We ran r2SCAN on HSE06 geometries on Ge_Si-F_i in α-quartz silica (spin-1/2 center with charge 0 and roughly C1 symmetry) (remark: HSE06, which gave the structure, may spread the hole too far) and found that its summed spin population Σρ(F) is 0.24 electrons, its summed spin population Σρ(Ge) is -0.01 electrons, its summed spin population Σρ(O) is 0.77 electrons and its summed spin population Σρ(Si) is -0.01 electrons.
We ran DD-PBE0 on HSE06 geometries on Sn on Si's site next to interstitial F in diamond cubic Si (Fd-3m) (charge 0, spin 1/2, about Cs symmetry) (remark: this charge is never the stable one; probably depends on the cell's size) and found that its summed spin population Σρ(F) is 0.02 electrons, its summed spin population Σρ(Si) is 0.83 electrons and its summed spin population Σρ(Sn) is 0.14 electrons.
When N on O's site next to interstitial F in monoclinic HfO2 (P21/c) (charge -1, spin 1/2, on the O site with 3 Hf at a mean 2.08 Å, about C1 symmetry) is calculated with DD-PBE0 on HSE06 geometries (remark: this charge is never the stable one), the summed spin population Σρ(F) is 0.08 electrons, the summed spin population Σρ(Hf) is 0.01 electrons, the summed spin population Σρ(N) is 0.79 electrons and the summed spin population Σρ(O) is 0.12 electrons.
When F_N-V_Ga in wurtzite gallium nitride (Q = +2, S = 3/2, point group ~Cs) is calculated with hybrid DFT (HSE06) (remark: a state with opposed spins is lower; the ground state is unsure), the summed spin population Σρ(F) is 0.01 electrons, the summed spin population Σρ(Ga) is -0.03 electrons and the summed spin population Σρ(N) is 3.02 electrons.
When F_O-N_O in monoclinic gallium oxide (charge state +1, total spin 1/2, O sites with CN = 3 (avg. O–Ga 1.91 Å) and CN = 3 (avg. 1.87 Å), point group ≈ C1) is calculated with hybrid DFT (HSE06), the summed spin population Σρ(F) is 0.00 electrons, the summed spin population Σρ(Ga) is -0.01 electrons, the summed spin population Σρ(N) is 0.89 electrons and the summed spin population Σρ(O) is 0.12 electrons.
When interstitial F in InGaZnO4 (P2/m) (Ga and Zn ordered in rows, charge +2, spin 3/2, about Cs symmetry) is calculated with r2SCAN on HSE06 geometries, the summed spin population Σρ(F) is 0.04 electrons, the summed spin population Σρ(Ga) is -0.04 electrons, the summed spin population Σρ(In) is -0.01 electrons, the summed spin population Σρ(O) is 2.89 electrons and the summed spin population Σρ(Zn) is 0.13 electrons.
When F_O-N_O in zincite (zinc oxide) (Q = +1, S = 1/2, point group ~Cs) is calculated with hybrid DFT (HSE06), the summed spin population Σρ(F) is 0.00 electrons, the summed spin population Σρ(N) is 0.69 electrons, the summed spin population Σρ(O) is 0.18 electrons and the summed spin population Σρ(Zn) is 0.13 electrons.
We ran hybrid DFT (HSE06) on F_O-H_i in monoclinic HZO (Pc) (spin-1/2 center of approximate C1 symmetry in the +1 charge state, on the O site bonded to 1 Hf and 2 Zr (mean bond length 2.11 Å), polar o-phase, Hf and Zr ordered on alternate (001) planes) (remark: this charge is never the stable one) and found that its summed spin population Σρ(F) is 0.02 electrons, its summed spin population Σρ(H) is 0.00 electrons, its summed spin population Σρ(Hf) is 0.13 electrons, its summed spin population Σρ(O) is 0.28 electrons and its summed spin population Σρ(Zr) is 0.56 electrons.
When Ge on In's site next to interstitial F in bixbyite In2O3 (Ia-3) (charge +1, spin 1/2, on the In site with 6 O at a mean 2.18 Å, about C1 symmetry) is calculated with PBEsol on HSE06 geometries (remark: a lower, rearranged state exists), the summed spin population Σρ(F) is 0.07 electrons, the summed spin population Σρ(Ge) is -0.01 electrons, the summed spin population Σρ(In) is -0.01 electrons and the summed spin population Σρ(O) is 0.95 electrons.
When F on O's site next to a vacancy of N in Si2N2O (Cmc21) (charge -1, spin 1/2, about C1 symmetry) is calculated with PBEsol on HSE06 geometries, the summed spin population Σρ(F) is 0.02 electrons, the summed spin population Σρ(N) is 0.21 electrons, the summed spin population Σρ(O) is 0.04 electrons and the summed spin population Σρ(Si) is 0.73 electrons.
We ran r2SCAN on HSE06 geometries on F_O in α-quartz germanium dioxide (spin-1/2 center with charge 0 and roughly C1 symmetry) (remark: this charge is never the stable one) and found that its summed spin population Σρ(F) is 0.10 electrons, its summed spin population Σρ(Ge) is 0.50 electrons and its summed spin population Σρ(O) is 0.40 electrons.